## Ca2CdSeO6 (space group R-3)
PBEsol results
remark: without LO-TO splitting
highest Γ-point phonon frequency: 682 cm⁻¹